{"formula": "RbHgPuS3", "sg": "Cmcm", "xc": "r2SCAN+rVV10", "E_above_hull [meV/atom]": 14, "cohesive energy per atom [eV atom⁻¹]": 3.79, "ρ [g/cc]": 6.34, "formation energy per atom including spin-orbit coupling [eV atom⁻¹]": -1.368}
{"formula": "Bi3CaO6", "sg": "R-3, #148", "xc": "r2SCAN", "stiffness coefficient c15 [GPa]": -1.0}
{"formula": "Hf4C3N", "sg": "Pm-3m, #221", "xc": "r2SCAN", "free-carrier plasma frequency [eV]": 5.06, "Fermi velocity v_F (rms) [×10⁵ m/s]": 8.70, "product of resistivity and mean free path [×10⁻¹⁶ Ω m²]": 16.8}
{"formula": "AuPtHf", "sg": "P4/nmm, #129", "xc": "r2SCAN", "mean Hf Bader volume [Å^3]": 12.3, "mean Pt Bader volume [Å^3]": 20.5, "mean Au Bader volume [Å^3]": 20.5}
{"formula": "YCu4P3", "sg": "P4/mmm", "xc": "r2SCAN", "P–P nearest-neighbor distance [Å]": 2.23, "NN Cu–P separation [Å]": 2.35, "NN Y–P separation [Å]": 3.01}
{"formula": "ZnZr5Sb3", "sg": "P63/mcm, #193", "xc": "r2SCAN", "average Bader charge of Zr [e]": 1.15, "average Bader charge of Zn [e]": -1.06, "average Bader charge of Sb [e]": -1.56}
{"formula": "orthorhombic IrV", "xc": "r2SCAN", "mean V Bader volume [Å^3]": 8.8, "mean Ir Bader volume [Å^3]": 18.4}
{"formula": "GeOSe", "sg": "Cc, #9", "xc": "r2SCAN", "hole mass 5° off the ab-plane normal [m₀]": 0.85, "hole mass along the b-axis [m₀]": 1.1, "hole mass 5° off the a-axis [m₀]": 2.2}
{"formula": "bismuth scandate (BiScO3)", "sg": "Pcca, #54", "xc": "r2SCAN shifted to the HSE06 gap", "RI (long-wavelength limit)": 2.16, "high-frequency dielectric constant": 4.65, "refractive index n (λ = 589 nm)": 2.22, "birefringence Δn at long wavelengths": 0.095, "birefringence Δn at 589 nm": 0.108, "Abbe no.": 24}
{"formula": "Ta2V3Mo", "sg": "R-3m", "xc": "r2SCAN", "incompressibility [GPa]": 223}
{"formula": "C12H18MnO14S2", "sg": "P-1", "xc": "r2SCAN+U+rVV10", "magnetic moment at the Mn site [μ_B]": 4.23}
{"formula": "Pd3RhCa2Sb4", "sg": "P-4m2, #115", "xc": "r2SCAN", "CIELAB lightness": 74, "CIELAB a*": 10, "CIE b*": 14, "CIELAB chroma": 17}